DFT results

Formula	Space group	System	Functional	Remark	Result
Bi on Ga's site in free-standing monolayer GaSe	-	-	r2SCAN+rVV10 + SOC	such values missed their lab check	(-1/0) level relative to the valence band maximum 2.09 eV; (-1/0) level's depth below the conduction band minimum 0.47 eV; (0/-1) charge transition level relative to the vacuum level -3.96 eV; (-2/-1) level relative to the valence band maximum 2.86 eV; (-2/-1) level's depth below the conduction band minimum -0.29 eV; (-1/-2) charge transition level relative to the vacuum level -3.20 eV
amorphous indium-zinc oxide (1:3 In:Zn)	-	Zn atom (bonded to 4 O; 2.47 Å from the defect) at interstitial H (charge +1; as a hydroxyl; nearest metals Zn at 2.5 Å, Zn at 2.5 Å, Zn at 2.6 Å, Zn at 2.6 Å and Zn at 2.6 Å)	DFT-r2SCAN	not checked against measurements; a learned potential made the glass; includes a lasting rearrangement of the glass; without the cell's charged background, about 0.2 eV higher per unit of positive charge; with the core hole its sign may differ	initial-state Zn 1s core-level binding energy shift relative to the Zn average in the defect-free film -0.15 eV; initial-state chemical shift of the Zn 1s XPS binding energy from the same atom's defect-free value 0.12 eV
the reaction CH3C(C)OH* + O* → CH3C(C)O* + OH* on Ru(0001)	-	-	harmonic transition-state theory on RPBE//rev-vdW-DF2	no saddle was found on the path	common logarithm of the rate constant of the forward reaction in s⁻¹ per site, at 200 °C and unit coverages 6.4; common logarithm of the rate constant of the forward reaction in s⁻¹ per site, at 300 °C and unit coverages 7.7; common logarithm of the rate constant of the forward reaction in s⁻¹ per site, at 400 °C and unit coverages 8.6
gaseous MoI5	-	name: molybdenum pentaiodide	PBE0-D3(BJ)//ωB97X-D3(BJ)	not checked against measurements; a ground state's spin is unsure	AIE (cation rearranges) 7.96 eV
aluminium nitride	#186	hexagonal wurtzite, one-dimensional strain perpendicular to (11-20), lateral cell dimensions kept constant	DFT-r2SCAN	past the first instability in r2SCAN	deformation energy ΔE at 24% strain in tension 512.8 meV per atom; deformation energy ΔE at 27% strain in tension 612.8 meV per atom; deformation energy ΔE at 30% strain in tension 713.4 meV per atom; deformation energy ΔE at 33% strain in tension 812.9 meV per atom; deformation energy ΔE at 36% strain in tension 910.2 meV per atom
wurtzite AlN with Mg on 8.33% of the cation sites and Hf on 8.33% of the cation sites	-	(0001) film at -3% biaxial strain, one quasi-random Al40Mg4Hf4N48 cell	r2SCAN+rVV10	-	CN_eff(N) 3.9; average bond length of N 1.887 Å
B-doped wurtzite AlN with B on 8.33% of cation sites, confined to alternate (0001) planes	-	unstressed, Al44B4N48 simulation cell, collective (uniform) polarization switching through a layered hexagonal intermediate structure	DFT (LDA)	-	P_sp (half the switching charge along c) 140.2 μC/cm2
w-AlN:B with B at 16.7% of cation sites	-	uniform switching path through layered-hexagonal, (0001) film, ε_biax = +3%, one quasirandom Al40B8N48 cell	DFT-PBEsol	the same calculation in r2SCAN+rVV10 missed its lab check; real films switch at far lower fields	forward-switching intrinsic E_c, from the steepest gradient of the energy–polarization path 27.7 MV/cm; intrinsic switching field from the maximum slope of the energy path, backward 25.8 MV/cm
homolytic cleavage of the Bi–S bond in gaseous BiS	-	-	B2GP-PLYP-D3(BJ)//ωB97X-D3(BJ)	not checked against measurements	ΔE_diss(0 K) 3.26 eV
rutile titanium(IV) oxide	#136	vacancy-vacancy pair (VO–VTi), charge state -2	DFT-r2SCAN	-	Bader charge of one Ti atom 3.0 Å from the defect center 2.25 e; Bader charge of one O atom 3.1 Å from the defect center -1.01 e; Bader charge of one Ti atom 3.3 Å from the defect center 2.30 e; O Bader charge (mean of 3 atoms, 3.6 Å from defect centre) -1.19 e; Bader charge of one Ti atom 3.6 Å from the defect center 2.31 e; Bader charge of one O atom 3.8 Å from the defect center -1.18 e
gold dialuminide	#225	O interstitial defect (O_i)	DFT-r2SCAN	not checked against measurements	ΔE_f relative to the most stable O site (Au-rich limit set by E_f = 0 for a native defect) 0.00 eV; ΔE_f relative to the most stable O site (Al-rich limit set by E_f = 0 for a native defect) 0.66 eV; ΔE_f relative to the most stable O site (midpoint chemical potentials) 0.00 eV
(0001) plane of graphite	-	one impact of a neutral 14 eV Ar atom, incident axis tilted 60° from the surface normal, two top-layer C atoms 1.80 and 0.95 Å off axis, slab T = 0 K, at the time step of largest force on the projectile	RPBE on r2SCAN geometries	not checked against measurements; one trajectory, not a mean	potential energy relative to the slab at rest and the projectile at infinity 3.25 eV
hydrogen interstitial close to the amorphous Al2O3/amorphous In3GaZn2O8 interface	-	on the a-Al2O3 side, 5.8 Å from interface 1, bonds: 1 O at charge +1, 2 Al at charge -1, Fermi level at the valence band maximum of a-In3GaZn2O8, chemical potential from H2 molecules	DFT-r2SCAN	one site in one model; its depth differs with its charge; not checked against measurements	defect formation energy E_f for q = +1 -1.67 eV; defect formation energy E_f for q = -1 3.56 eV
F at an asymmetric GB (Σ75, 52.2°, (3 -4 0)/(2 -11 10)) in NiAl (CsCl prototype)	-	putative ground state, 3.25 solutes/nm²	r2SCAN + Landauer transport	this method missed its lab check on pure metals' clean boundaries; the solute changed the boundary's structure; a lower structure may exist; may not be converged	increase in resistance-area product over the clean boundary 0.229 fΩ m²; areal resistance 0.951 fΩ m²; mean electron reflectance with the (3 -4 0) grain as the incident side 49.3 %; mean electron reflectance with the (2 -11 10) grain as the incident side 49.7 %; Landauer conductance per unit area 0.5204 ×10¹⁵ S/m²
freestanding (112)-oriented tetragonal Hf0.5Zr0.5O2 (P42/nmc) thin film with a thickness of 8 cation layers	-	1 HF adsorbed on each side of the slab per 37 Å² cell, Hf and Zr on alternating planes, indexed to a 3.6 × 3.6 × 5.2 Å bulk cell	r2SCAN+rVV10	not checked against measurements; it may have no barrier to the lower form; sensitive to the arrangement of H; only metastable	average bond length d_avg in cation layer 1 counted from the side where the vacuum level is higher 2.072 Å; average bond length d_avg in cation layer 2 counted from the side where the vacuum level is higher 2.108 Å; average bond length d_avg in cation layer 3 counted from the side where the vacuum level is higher 2.165 Å; average bond length d_avg in cation layer 4 counted from the side where the vacuum level is higher 2.136 Å; average bond length d_avg in cation layer 5 counted from the side where the vacuum level is higher 2.140 Å; average bond length d_avg in cation layer 6 counted from the side where the vacuum level is higher 2.168 Å
hydroxyl-terminated α-Al2O3(0001) at a bridging OH coverage of 15.3 nm⁻²	-	O atom (in C3H9HfO3; bonded to C and Hf; accepting an H bond from O; one of 3 alike) of the adsorbed product of the step O-H* + Hf(OMe)4 → O-Hf(OMe)3* + MeOH, adsorbate coverage of 0.73 per nm²	HSE06 ΔSCF on r2SCAN+rVV10 geometries	not checked against measurements; the product may have lower forms	change in oxygen 1s binding energy from that of oxygen bonded to carbon and hafnium in hafnium(IV) methoxide vapour -1.84 eV